{"compound": "Bi3SbS3Te3", "space_group": "Cm", "system": "As substituting for S (next to 3 Bi), 1 in 9", "method": "rVV10", "remark": "doubtful", "substitution energy E_sub [eV]": 1.2}
{"compound": "alpha-SrSiO3", "space_group": "C2/c", "system": "Se substituting for Si (site 2 of 2), 1 in 6", "method": "DFT (r2SCAN)", "substitution energy E_sub [eV]": 8.5}
{"compound": "Y2C3N6", "space_group": "P-1, No. 2", "system": "Pd-for-Y substitution (PdY), substitution level 1/6", "method": "vdW-DF2", "remark": "doubtful: it includes the strain energy of another functional's geometry", "substitution energy E_sub [eV]": 9.0}
{"compound": "YMnPt6", "space_group": "P4/mmm", "system": "Fe substituting for Pt (next to 8 Pt and 4 Y), 1 in 24", "method": "DFT-PBEsol", "substitution energy E_sub [eV]": 1.5}
{"compound": "La2Pt4Al3Si", "space_group": "C222, No. 21", "system": "Ga-for-Pt substitution (GaPt) (site 3 of 3), substitution level 1/12", "method": "DFT-PBEsol", "substitution energy E_sub [eV]": 1.5}
{"compound": "BaIn2O4", "space_group": "P21/m, No. 11", "system": "Si-for-In substitution (SiIn) (site 1 of 2), substitution level 1/8", "method": "r²SCAN+D4", "substitution energy E_sub [eV]": -0.1}
{"compound": "Pd5GaP", "space_group": "P4/mmm, No. 123", "system": "Zn-for-Ga substitution (ZnGa), substitution level 1/4", "method": "PET-OMat-S (machine-learned potential)", "substitution energy E_sub [eV]": 0.4}
{"compound": "IrGe4", "space_group": "P3121, No. 152", "system": "Cd-for-Ge substitution (CdGe) (site 2 of 3), substitution level 1/24", "method": "DFT (r2SCAN)", "substitution energy E_sub [eV]": 0.8}
{"compound": "Zr3MoRu2Si3", "space_group": "Cm", "system": "Nb substituting for Zr (site 1 of 2), 1 in 9", "method": "DFT-PBEsol", "substitution energy E_sub [eV]": 0.7}
{"compound": "RaPdO2", "space_group": "Cmcm, No. 63", "system": "N-for-O substitution (NO), substitution level 1/16", "method": "DFT (r2SCAN)", "substitution energy E_sub [eV]": 3.5}
{"compound": "In4Ga3AlN8", "space_group": "Cmm2, No. 35", "system": "Si-for-In substitution (SiIn) (site 3 of 3), substitution level 1/8", "method": "DFT (r2SCAN)", "substitution energy E_sub [eV]": -1.5}
{"compound": "Hg7Se3Te4", "space_group": "Cm", "system": "Ga substituting for Hg (site 6 of 7), 1 in 21", "method": "WC", "remark": "doubtful: it includes the strain energy of another functional's geometry", "substitution energy E_sub [eV]": 0.0}
{"compound": "Ga4Al3N7", "space_group": "Cm, No. 8", "system": "B-for-Ga substitution (BGa) (site 4 of 4), substitution level 1/8", "method": "optB88-vdW", "remark": "doubtful: it includes the strain energy of another functional's geometry", "substitution energy E_sub [eV]": 0.1}
{"compound": "Ba2YSnO6", "space_group": "Fm-3m, No. 225", "system": "S-for-O substitution (SO), substitution level 1/18", "method": "DFT (LDA)", "remark": "doubtful: it includes the strain energy of another functional's geometry", "substitution energy E_sub [eV]": 1.3}
{"compound": "Sr5Sn3", "space_group": "Fmmm, No. 69", "system": "As-for-Sn substitution (AsSn) (8-fold site), substitution level 1/12", "method": "DFT (r2SCAN)", "substitution energy E_sub [eV]": -0.7}
{"compound": "Zr2InN MAX phase", "system": "W-for-Zr substitution (WZr), substitution level 1/16", "method": "hybrid DFT (HSE06)", "substitution energy E_sub [eV]": 3.2}
{"compound": "Ba2AuCu3As4", "space_group": "C222, No. 21", "system": "P-for-As substitution (PAs) (site 1 of 3), substitution level 1/12", "method": "hybrid DFT (HSE06)", "substitution energy E_sub [eV]": 0.3}
{"compound": "Ag7In2Ga2Sn", "space_group": "Cmmm, No. 65", "system": "Cd-for-Ag substitution (CdAg) (next to 8 Ag and 4 Sn), substitution level 1/14", "method": "DFT (LDA)", "remark": "doubtful: it includes the strain energy of another functional's geometry", "substitution energy E_sub [eV]": 0.1}
{"compound": "Sc3ZrSn2", "space_group": "P-4m2", "system": "Nb substituting for Zr, 1 in 4", "method": "hybrid DFT (HSE06)", "remark": "doubtful: it includes the strain energy of another functional's geometry", "substitution energy E_sub [eV]": 0.4}
{"compound": "SrCaN4", "space_group": "C2, No. 5", "system": "Ba-for-Sr substitution (BaSr), substitution level 1/4", "method": "DFT (r2SCAN)", "substitution energy E_sub [eV]": 0.2}
{"compound": "Sr2Pt4Zn3In", "space_group": "P-4m2, No. 115", "system": "Tl-for-In substitution (TlIn), substitution level 1/4", "method": "DFT-PBEsol", "substitution energy E_sub [eV]": 0.8}
{"compound": "Hf2Mn3Fe", "space_group": "R-3m, No. 166", "system": "Ni-for-Mn substitution (NiMn), substitution level 1/12", "method": "MACE-MPA-0 (machine-learned potential)", "substitution energy E_sub [eV]": -0.2}
{"compound": "La2FeSnO6", "space_group": "R-3, No. 148", "system": "Y-for-La substitution (YLa), substitution level 1/6", "method": "DFT (r2SCAN)", "remark": "not the ground state", "substitution energy E_sub [eV]": 0.3}
{"compound": "WSeTe", "space_group": "Pmmn", "system": "As substituting for Se, 1 in 8", "method": "hybrid DFT (HSE06)", "remark": "doubtful: it includes the strain energy of another functional's geometry", "substitution energy E_sub [eV]": 1.6}
{"compound": "Mo2S2SeTe", "space_group": "P-6m2", "system": "Br substituting for Se, 1 in 6", "method": "r²SCAN+rVV10", "remark": "doubtful", "substitution energy E_sub [eV]": 1.1}
{"compound": "Fe5NiB6", "space_group": "Amm2, No. 38", "system": "P-for-B substitution (PB) (site 1 of 4), substitution level 1/18", "method": "MACE-MPA-0 (machine-learned potential)", "remark": "doubtful: it relaxed to a cell whose proportions differ from the given one's by over 8%", "substitution energy E_sub [eV]": 1.3}
{"compound": "NaScIn2Cl6", "space_group": "R3", "system": "Br substituting for Cl (next to 1 Na and 1 Sc), 1 in 18", "method": "MACE-MPA-0 (machine-learned potential)", "substitution energy E_sub [eV]": 0.4}
{"compound": "Sc5Pd4Si6", "space_group": "C2/m, No. 12", "system": "Ti-for-Sc substitution (TiSc) (12-fold site), substitution level 1/10", "method": "PET-OMat-S (machine-learned potential)", "substitution energy E_sub [eV]": 0.6}
{"compound": "4H-stannic sulfide", "space_group": "P63mc, No. 186", "system": "Ag-for-Sn substitution (AgSn), substitution level 1/8", "method": "vdW-DF-cx", "substitution energy E_sub [eV]": 2.5}
{"compound": "Al6PAsSb4", "space_group": "P1, No. 1", "system": "B-for-Al substitution (BAl) (site 6 of 6), substitution level 1/24", "method": "SOGGA11", "substitution energy E_sub [eV]": 2.2}
{"compound": "Al4P3As", "space_group": "P3m1, No. 156", "system": "Sb-for-As substitution (SbAs), substitution level 1/4", "method": "PET-OMat-S (machine-learned potential)", "substitution energy E_sub [eV]": 1.2}
{"compound": "MoB (molybdenum monoboride)", "space_group": "C2/c, No. 15", "system": "Ru-for-Mo substitution (RuMo), substitution level 1/14", "method": "DFT (r2SCAN)", "substitution energy E_sub [eV]": 0.9}